{"compound": "orthorhombic AgAl7", "space_group": "Cmmm", "system": "on the lattice of CuAl7", "method": "DFT-r2SCAN", "density of states within about 0.2 eV of the Fermi level [states/eV per atom]": 0.306}
{"compound": "Hf2Ge", "space_group": "I4/mcm", "system": "+3% shear strain between [001] and [110]", "method": "AM05", "density of states within about 0.2 eV of the Fermi level [states/eV per atom]": 0.388}
{"compound": "orthorhombic Zr5In3", "space_group": "Cmmm", "system": "on the lattice of Ti5In3", "method": "rSCAN", "density of states within about 0.2 eV of the Fermi level [states/eV per atom]": 0.679}
{"compound": "trigonal Ga4N3As", "space_group": "P3m1", "system": "-1.5% biaxial strain in the (10-10) plane", "method": "AM05", "density of states within about 0.2 eV of the Fermi level [states/eV per atom]": 0.091}
{"compound": "orthorhombic Ti3VSi2", "space_group": "Cmmm", "method": "DFT (LDA)", "density of states within about 0.2 eV of the Fermi level [states/eV per atom]": 0.778}
{"compound": "MgAgAs-type ErPdSb", "method": "r2SCAN+SOC", "density of states within about 0.2 eV of the Fermi level [states/eV per atom]": 1.611, "largest spin moment on one atom [μB]": 2.763, "largest orbital moment on one atom, in size [μB]": 1.063}
{"compound": "tetragonal Mg2ScAg", "space_group": "P4mm", "system": "on the lattice of Mg2ScCu", "method": "DFT-PBEsol", "density of states within about 0.2 eV of the Fermi level [states/eV per atom]": 0.656, "mean Fermi velocity [10⁵ m/s]": 4.981, "Drude plasma energy (mean over directions) [eV]": 5.391, "Drude plasma energy (in the basal plane) [eV]": 5.473, "Drude plasma energy (along c) [eV]": 5.222, "resistivity times mean free path, ρλ (mean over directions) [10⁻¹⁶ Ω m²]": 10.86}
{"compound": "orthorhombic Ca2RhNiZn", "space_group": "Imm2", "system": "at 3 GPa", "method": "v2-sregTM", "density of states within about 0.2 eV of the Fermi level [states/eV per atom]": 0.437}
{"compound": "tetragonal SrMgCu", "space_group": "P4/nmm", "method": "HISS", "density of states within about 0.2 eV of the Fermi level [states/eV per atom]": 0.643}
{"compound": "Ba2PtZn", "space_group": "Amm2", "method": "DFT-HSE06", "density of states within about 0.2 eV of the Fermi level [states/eV per atom]": 0.601, "mean Fermi velocity [10⁵ m/s]": 3.753, "shear modulus (Hill average) [GPa]": 9.76, "Young's modulus (Hill average) [GPa]": 23.75, "Poisson's ratio (Hill average)": 0.217, "longitudinal speed of sound in a polycrystal [km/s]": 2.053}
{"compound": "tetragonal ordered W0.375Mo0.625", "space_group": "P4/mmm", "system": "on the lattice of W3Cr5", "method": "AM05+SOC", "density of states within about 0.2 eV of the Fermi level [states/eV per atom]": 0.516}
{"compound": "tetragonal ZrNbRe2", "space_group": "P4/mmm", "system": "+1.12% shear strain between [100] and [001]", "method": "mBEEF", "density of states within about 0.2 eV of the Fermi level [states/eV per atom]": 0.559, "mean Fermi velocity [10⁵ m/s]": 5.676, "energy relative to the unstrained cell [meV/atom]": 0.605, "shear stress [GPa]": 1.083}